First-principles data

Compound & Symmetry & Case & observed & Theory & Remark & Result \\
\hline
Ag4Cu3Al & R3m & - & - & DFT (PBEsol) & - & bulk modulus 128 GPa \\
intermetallic NbW & - & thin (111)-oriented layer, about 7 Å thick & - & HSE06 hybrid DFT & - & work function 3.38 eV \\
intermetallic Rh6CoNiAl8 & I4/mmm, No. 139 & - & - & r2SCAN meta-GGA & - & reflectance at 589 nm 45.77 %; extinction coefficient at 589 nm 2.494; refractive index at 193 nm 2.449; extinction coefficient at 193 nm 1.767 \\
ordered In0.75Al0.25As & Amm2, No. 38 & neutral In vacancy (VIn) (site 2 of 2), 32-atom cell & - & r2SCAN meta-GGA & - & calculated widest gap near the Fermi level 0.561 eV; calculated gap between filled and empty levels 0.000 eV \\
Mg2Al2S2Se3 & - & neutral Al-on-Mg antisite defect (AlMg) in a sheet, 36-atom cell & - & GAM & doubtful & net spin moment of the cell 0.295 μB; largest spin moment on one atom 0.013 μB \\
intermetallic Hg4Pd5 & I4/mmm, No. 139 & - & - & MACE-MPA-0 (machine-learned potential) & - & shear modulus (Hill average) 27.71 GPa; Young's modulus (Hill average) 75.75 GPa; elastic constant C11 126.4 GPa; elastic constant C12 71.16 GPa; elastic constant C13 81.03 GPa; elastic constant C33 136.0 GPa \\
thallium chromium selenide TlCr3Se5 & P-1, No. 2 & substitutional Ni impurity at the Cr site (NiCr) (site 3 of 4), 1 in 12 & - & r2SCAN meta-GGA & - & density of states within about 0.4 eV of the Fermi level 0.188 states/eV per atom; spin polarisation near the Fermi level 86.83 %; net spin moment of the cell 34 μB; largest spin moment on one atom 3.145 μB \\
SnGe2SSe2 & P3m1, No. 156 & neutral Sn-on-S antisite defect (SnS) (next to 3 Ge and 3 Sn), 36-atom cell & - & r2SCAN meta-GGA & - & mean outward shift of the defect site's first shell of neighbours -0.008 Å; largest shift of a host atom 0.324 Å \\
LiMgCl2Br & P21/m & - & - & HISS+SOC & - & calculated smallest direct gap 6.670 eV; hole mass (harmonic mean over directions) 1.306 m_e \\
TiMnFe2Ir2Al2 & P-4m2, No. 115 & substitutional Ru impurity at the Fe site (RuFe), 1 in 8 & - & TM & - & density of states within about 0.4 eV of the Fermi level 0.440 states/eV per atom; spin polarisation near the Fermi level 87.46 %; net spin moment of the cell 12.01 μB; largest spin moment on one atom 2.800 μB \\
ordered TiIn0.8Ga0.2 & P4/mmm, No. 123 & (110) face, 8.3 Å film & - & r2SCAN+D3(BJ)-ATM & - & density of states within about 0.2 eV of the Fermi level 1.092 states/eV per atom \\
bct tin & I4/mmm, No. 139 & (001) face, 6.7 Å film & Sn (phase not stated): mean surface energy = 0.68 J/m² (at melting point) & optB86b-vdW & doubtful: it includes the strain energy of another functional's geometry & surface energy 0.46 J/m2 \\
intermetallic V9W4 & R-3m, No. 166 & neutral W vacancy (Vac_W) (15-fold site), 52-atom cell, V-rich & - & PET-MAD-S 1.6 (machine-learned potential) & - & formation energy 4.71 eV \\
intermetallic MgScPdNi & F-43m, No. 216 & neutral Pd vacancy (VPd), 32-atom cell & - & r2SCAN meta-GGA & - & density of states within about 0.4 eV of the Fermi level 0.592 states/eV per atom \\
intermetallic RhPt & P4/nmm, No. 129 & (101) face, 10.2 Å film & - & r2SCAN meta-GGA & - & mean distance to the nearest neighbour 2.636 Å; distance between the film's outermost nuclei 9.405 Å; shortest distance between two atoms 2.590 Å \\
intermetallic Ti5In3 & Cmmm, No. 65 & - & - & DFT (PBEsol) & - & density of states within about 0.4 eV of the Fermi level 1.219 states/eV per atom \\
geikielite (magnesium titanate) & R-3, No. 148 & substitutional Si impurity at the Mg site (SiMg), 1 in 8 & undoped MgTiO3 (geikielite, R-3): band gap = 3.7 eV & r2SCAN+D3(BJ) & - & calculated widest gap near the Fermi level 3.465 eV; calculated gap between filled and empty levels 0.000 eV \\
wolframite-type indium vanadate & - & substitutional Cu impurity at the In site (Cu_In), 1 in 4 & - & r2SCAN meta-GGA & - & substitution energy 4.01 eV \\
Cu2CrS4 & P-42m & - & - & r2SCAN+rVV10 & - & volume 19.8 Å³/atom \\
Cs2NiH4 & I4/mmm & (100) surface, 9.1 Å film & - & HSE06 hybrid DFT & - & ionization potential 4.12 eV \\
V3B3C & Cmcm, No. 63 & (001) face, 5.9 Å film & - & r2SCAN+D3(BJ) & - & density of states within about 0.2 eV of the Fermi level 0.486 states/eV per atom \\
thorium aluminum carbide Th2Al2C3 & Pnnm, No. 58 & (010) face, 17.3 Å film & - & r2SCAN meta-GGA & - & density of states within about 0.2 eV of the Fermi level 0.186 states/eV per atom \\
intermetallic SrCa2Cu9 & C2/m, No. 12 & (100) face, 8.4 Å film & - & r2SCAN meta-GGA & - & mean distance to the nearest neighbour 2.581 Å; distance between the film's outermost nuclei 7.417 Å; shortest distance between two atoms 2.451 Å \\
intermetallic Ba2Mn2Al5In & I4/mmm, No. 139 & - & - & DFT (PBEsol) & - & bulk modulus 71 GPa \\
Li2PtH6 & Fm-3m & Ga substituting for Pt, 1 in 8 & - & DFT-LDA & doubtful: it includes the strain energy of another functional's geometry & substitution energy 5.16 eV \\
CaHf2Ni9 & R-3m & neutral Hf vacancy, 36-atom cell & - & BEEF-vdW & - & density of states within about 0.4 eV of the Fermi level 1.046 states/eV per atom; spin polarisation near the Fermi level -15.92 %; net spin moment of the cell 3.719 μB; largest spin moment on one atom 0.201 μB \\
intermetallic RhCoNiAl3 & P4mm, No. 99 & (110) face, 4.1 Å film & - & DFT (PBEsol) & - & work function 4.85 eV \\
intermetallic SrAg2Bi2 & P4/nmm, No. 129 & - & - & MACE-MPA-0 (machine-learned potential) & - & lowest optical phonon at the zone centre (negative if imaginary) -32.67 cm⁻¹ \\
cobalt zinc germanide Co3Zn2Ge2 & R-3m, No. 166 & (0001) face, 12.9 Å film & - & r2SCAN meta-GGA & - & density of states within about 0.2 eV of the Fermi level 0.562 states/eV per atom \\
monoclinic barium bismuthate & C2/m, No. 12 & - & - & rVV10 & doubtful: it includes the strain energy of another functional's geometry & formation energy -2.04 eV/atom \\
magnesium copper phosphide MgCuP & P-62m, No. 189 & - & - & r2SCAN meta-GGA & - & density of states within about 0.2 eV of the Fermi level 0.013 states/eV per atom \\
intermetallic Ta5Pd & P4/mmm, No. 123 & - & - & r2SCAN meta-GGA & - & density of states within about 0.2 eV of the Fermi level 0.922 states/eV per atom \\